Computed values

Formula	Symmetry	Case	Functional	Remark	Result	experiment
MoWS2Te2	-	sheet	DFT (LDA)	doubtful: it includes the strain energy of another functional's geometry	formation energy -0.50 eV/atom	-
2H-SiC	-	biaxially strained by +1.5% in the (0001) plane, cell otherwise fixed	EDIP (force field)	-	energy relative to the unstrained cell 8.160 meV/atom; mean in-plane stress, positive in tension 8.251 GPa	-
AuBr	-	free-standing 2D crystal	revTPSS	-	ionization potential 5.93 eV	-
LaCl₃	Fm-3m, No. 225	-	SCAN	-	volume 22.4 Å³/atom	-
L12-ordered Fe₃Pt	-	-	DFT-r2SCAN	-	lowest optical phonon at the zone centre (negative if imaginary) 115.5 cm⁻¹	-
In2TiMoO6	P4/mmm	on the lattice of Li2TiMoO6	revPBE	doubtful	density of states within about 0.2 eV of the Fermi level 0.454 states/eV per atom	-
spinel NiCo₂S₄	-	[001] axis strained uniaxially by -3%	PET-OMat-S (machine-learned potential)	-	energy relative to the unstrained cell 5.269 meV/atom; uniaxial stress, positive in tension -3.856 GPa	-
ordered Al₀.₅In₀.₅N	P2/m, No. 10	P2/m configuration, 67% heteroatomic pairs	PBEsol+D3	doubtful: it includes the strain energy of another functional's geometry	energy relative to the Pm order with 44% unlike pairs 122.8 meV/atom	-
ordered Ge₀.₇₅Sn₀.₂₅	P3m1, No. 156	-	DFT-PBE	-	formation energy 0.06 eV/atom	-
Sc₂CaHfO₆	R3, No. 146	-	SevenNet-l3i5 (machine-learned potential)	-	lowest optical phonon at the zone centre (negative if imaginary) 150.1 cm⁻¹	-
KBiO₂	P4mm, No. 99	-	PBE+D3(BJ)	doubtful	hole mass (harmonic mean over directions) 1.369 m_e	-
Na3Cl2Br	P-6m2	+3% biaxial strain in the (0001) plane, other dimensions held	DFT-PBEsol	-	energy relative to the unstrained cell 6.967 meV/atom; mean in-plane stress, positive in tension 1.477 GPa	-
TiAl₃C₃	P6₃/mmc, No. 194	biaxially strained by +2% in the (0001) plane, cell otherwise fixed	DFT-PBE	-	energy relative to the unstrained cell 13.03 meV/atom; mean in-plane stress, positive in tension 9.028 GPa	-
C₃Si	P-4m2, No. 115	-	DFT (LDA)	-	formation energy 0.43 eV/atom	-
LuAlO3	R3c	on the lattice of InAlO3	DFT-r2SCAN	-	hole mass (harmonic mean over directions) 1.775 m_e	-
TaWC	P3m1, No. 156	in the TaNbC lattice	DFT-PBEsol	-	mean distance to the nearest neighbour 2.161 Å; mean distance from the W site to its 3 nearest neighbours 2.144 Å	-
KSbP₂	Fd-3m, No. 227	-	DFT-PBEsol	-	lowest optical phonon at the zone centre (negative if imaginary) -145.0 cm⁻¹	-
LiMoP₂O₈	P3, No. 143	-	DFT-PBEsol	doubtful: it includes the strain energy of another functional's geometry	energy relative to the P21/c structure 33.29 meV/atom	-
Pb₂BiTaO₆	Pmm2, No. 25	-	HSE06@PBE	-	calculated smallest direct gap 2.599 eV	-
CaGaSiH	P3m1, No. 156	in the CaGaGeH lattice	DFT-HSE06	-	calculated smallest direct gap 1.856 eV	-
InAlP2	P3m1	-	DFT-PBE	-	volume 23.5 Å³/atom	-
TiTaNbC3	P-3m1	P-3m1 order with 0% unlike pairs	SevenNet-l3i5 (machine-learned potential)	-	volume 11.0 Å³/atom	-
ordered Hf₀.₁₂₅Ti₀.₈₇₅Si	Pm, No. 6	-	DFT-r2SCAN	-	formation energy -0.80 eV/atom	-
BAlSb₂	P-4m2, No. 115	[110] axis strained uniaxially by +2.4%	DFT-PBE	-	lattice constant a 4.062 Å; lattice constant c 5.897 Å; density 4.804 g/cm³; mean distance to the nearest neighbour 2.453 Å; shortest distance from B to its first shell of neighbours 2.390 Å; longest distance from B to its first shell of neighbours 2.390 Å	-
AuHgSn8	C222	-1.6% uniaxial strain along [100]	vdW-DF2	doubtful	density of states within about 0.2 eV of the Fermi level 0.515 states/eV per atom	-
ordered SnS₁.₅Se₀.₅	Cm, No. 8	Cm configuration, 38% heteroatomic pairs	PBE+D3(BJ)	-	lattice constant a 24.31 Å; lattice constant b 3.707 Å; lattice constant c 6.409 Å; density 4.911 g/cm³; mean distance to the nearest neighbour 2.604 Å; β of the conventional cell 105.0 °	-
antifluorite Mg₂Ge	Fm-3m, No. 225	external pressure of 1.5 GPa	PET-MAD-S 1.6 (machine-learned potential)	-	volume 21.0 Å³/atom	-
HfZr₂Ti₃N₆	P3m1, No. 156	-	SevenNet-0 (machine-learned potential)	without LO-TO splitting	highest zone-center phonon 553 cm-1	-
Ga₄PAs₂Sb	Cm, No. 8	-	GFN1-xTB (tight binding)	-	lowest optical phonon at the zone centre (negative if imaginary) 33.18 cm⁻¹	-
CoMnP	P-62m, No. 189	+1.5% [1-100] uniaxial strain, lateral dimensions fixed	DFT-PBEsol	-	mean distance to the nearest neighbour 2.254 Å; shortest distance from Co to its first shell of neighbours 2.189 Å; longest distance from Co to its first shell of neighbours 2.257 Å	-
HfZrO4	Pmmn	+1% biaxial strain in the (001) plane	DFT-PBEsol	-	electron effective mass 0.86 m_e	-
FeB-type TiSi	Pnma	-	DFT-r2SCAN	doubtful: it includes the strain energy of another functional's geometry	formation energy -0.79 eV/atom	formation enthalpy -159 kJ/mol